fcc elemental lead, neutral lead vacancy, Pb-rich chemical potentials / r2SCAN+rVV10 / E_f: 0.53 eV [experiment: Pb (fcc, Fm-3m): vacancy formation energy 0.54 eV]
MgHf3N4 (#221), bromine at an interstitial site / r2SCAN (remark: with the framework broken) / Br–host binding energy for a single guest atom: -9.49 eV